Simulation summary

With rev-vdW-DF2, we obtain for MnS$_{2}$ (manganese disulfide) [P$\bar{3}$m1, no. 164] a magnetic moment of 0.94 μB/atom.